Simulation summary

Q: What does TM give for Se_{As} (next to 4 Ga) in Ga4BAs5 in I-4, No. 82 (1 in 15) (remark: doubtful: it includes the strain energy of another functional's geometry)?
A: The ΔE_sub is 0.76 eV.

Task: estimate the DFT-HSE06 result for Ge substituting for Sn in BaAu2Sn in P63/mmc (1 in 8).
Answer: ΔE_sub 0.50 eV

Task: estimate the SevenNet-l3i5 (machine-learned potential) result for Ta substituting for Ti (site 3 of 3) in Ti3PtSi4 in Pm (1 in 12).
Answer: ΔE_sub 0.53 eV

Q: What does DFT-PBEsol give for Cu_{Cd} in Hg3CdSTe3 in R3m, No. 160 (1 in 4)?
A: The ΔE_sub is 0.84 eV.

Task: estimate the DFT-HSE06 result for Ta substituting for V in VAl4O7 in Cmcm (1 in 4) (remark: doubtful).
Answer: ΔE_sub 3.88 eV

Q: What does PET-OMat-S (machine-learned potential) give for Cu substituting for Co in Mn7Co in Fm-3m (1 in 4)?
A: The ΔE_sub is 0.92 eV.

Q: What does DFT-HSE06 give for Bi substituting for Si in Cu2SiSe3 in Cmc21 (1 in 6) (remark: doubtful: it includes the strain energy of another functional's geometry)?
A: The ΔE_sub is 1.78 eV.

Q: What does PET-MAD-S 1.6 (machine-learned potential) give for Hg substituting for Ga (5-fold site) in Y3Au7Ga4 in P-1 (1 in 8)?
A: The ΔE_sub is 1.01 eV.

Task: estimate the PET-OMat-S (machine-learned potential) result for Ir substituting for Pd (6-fold site) in Pd2TlSe3 in P-3m1 (1 in 12).
Answer: ΔE_sub 0.43 eV

Task: estimate the DFT-HSE06 result for Al_{Co} in ZnCo2ScGe2 in P-3m1, No. 164 (1 in 12).
Answer: ΔE_sub 0.41 eV

Task: estimate the vdW-DF result for Sn_{In} in InIr8La3 in R3m, No. 160 (1 in 4) (remark: doubtful: it includes the strain energy of another functional's geometry).
Answer: ΔE_sub 0.26 eV

Task: estimate the DFT-PBEsol result for Cr_{Ca} in Ti2CaO4 in Cmcm, No. 63 (1 in 6).
Answer: ΔE_sub 3.91 eV